[PET-OMat-S (machine-learned potential)] PtCo2TiSi4 (Pm, no. 6): enthalpy of formation = -0.49 eV per atom
[MS2] AlScO3 (R3c, no. 161) (remark: doubtful: it includes the strain energy of another functional's geometry): enthalpy of formation = -3.46 eV per atom
[PW91] AlYPAs (Pmm2, no. 25): enthalpy of formation = -0.72 eV per atom
[SCAN] Nb3WC2 (Cm) (remark: doubtful: it includes the strain energy of another functional's geometry): enthalpy of formation = -0.45 eV per atom
[SevenNet-l3i5+D3(BJ) (machine-learned potential)] AgLi3H4 (R-3m, no. 166): enthalpy of formation = -0.24 eV per atom
[LDA] TaSi (Pnma) (remark: doubtful: it includes the strain energy of another functional's geometry): enthalpy of formation = -0.45 eV per atom
[LDA] TaN (P-62m, no. 189) (remark: doubtful: it includes the strain energy of another functional's geometry): enthalpy of formation = -1.79 eV per atom [experiment: TaN (phase not stated): formation enthalpy = -58.2 kcal/mol, or -1.26 eV/atom (298 K)]
[rev-vdW-DF2] AgSb2AlSe5 (P3m1, no. 156): enthalpy of formation = -0.35 eV per atom
[rVV10] hexagonal Na3Sb (P6_3/mmc, no. 194) (remark: doubtful: it includes the strain energy of another functional's geometry): enthalpy of formation = -0.46 eV per atom [experiment: formation enthalpy = -200 kJ/mol]
[RPBE] ReB2 (Pmmn, no. 59): enthalpy of formation = -0.38 eV per atom
[PBE+U] Mn4Bi2O11 (C2/m, no. 12): enthalpy of formation = -1.71 eV per atom
[PBEsol+D3(BJ)] AlGaNP (P3m1, no. 156) (remark: doubtful: it includes the strain energy of another functional's geometry): enthalpy of formation = -0.48 eV per atom
[r²SCAN] TaWCN (Cm) (remark: doubtful: it includes the strain energy of another functional's geometry): enthalpy of formation = -0.71 eV per atom
[MACE-MPA-0 (machine-learned potential)] Ga2Al2Cu7 (P-6m2, no. 187): enthalpy of formation = -0.11 eV per atom
[r2SCAN+D3(BJ)] ordered Ga0.75Al0.25Te0.125Se0.875 (P3m1, no. 156): enthalpy of formation = -0.67 eV per atom
[SCAN] HgSnSTe (R3m, no. 160) (remark: doubtful: it includes the strain energy of another functional's geometry): enthalpy of formation = -0.06 eV per atom
[GGA-PBE] MgSn2O3 (P3m1): enthalpy of formation = -1.46 eV per atom
[GGA-PBE] Al2Ga2Ca (Imm2, no. 44): enthalpy of formation = -0.29 eV per atom
[GGA-PBE] Zn4SnO5 (R3m, no. 160): enthalpy of formation = -1.30 eV per atom
[LDA] PbCdSTe (R3m, no. 160) (remark: doubtful: it includes the strain energy of another functional's geometry): enthalpy of formation = -0.41 eV per atom
[GGA-PBE] KYF4 (R-3m) (remark: doubtful: it includes the strain energy of another functional's geometry): enthalpy of formation = -3.70 eV per atom
[SevenNet-l3i5 (machine-learned potential)] RuTiLa2O6 (P4/mmm, no. 123): enthalpy of formation = -2.61 eV per atom
[PW91] Al6Mg4O12S (I-43m, no. 217) (remark: doubtful: it includes the strain energy of another functional's geometry): enthalpy of formation = -2.86 eV per atom
[PBEsol+D3(BJ)] Al3Ga2InN6 (Cm, no. 8) (remark: doubtful: it includes the strain energy of another functional's geometry): enthalpy of formation = -0.92 eV per atom
[GGA-PBEsol] ZrLaNO2 (I2_12_12_1, no. 24): enthalpy of formation = -2.88 eV per atom
[GGA-PBE] ScLa3O6 (R3, no. 146): enthalpy of formation = -3.33 eV per atom
[WC] Na4PbO3 (Cc) (remark: doubtful: it includes the strain energy of another functional's geometry): enthalpy of formation = -1.26 eV per atom
[SevenNet-l3i5 (machine-learned potential)] NiFe (P2/m): enthalpy of formation = -0.07 eV per atom
[GGA-PBEsol] Ga2NiRu (P4/mmm, no. 123) (remark: doubtful: it includes the strain energy of another functional's geometry): enthalpy of formation = -0.38 eV per atom
[PET-OMat-S (machine-learned potential)] ordered Hg0.5Zn0.5S (P3m1, no. 156): enthalpy of formation = -0.43 eV per atom
[GGA-PBEsol] ordered Nb0.5Ta0.5C (R-3m, no. 166): enthalpy of formation = -0.66 eV per atom
[SevenNet-l3i5 (machine-learned potential)] InSbSe3, sheet: enthalpy of formation = -0.38 eV per atom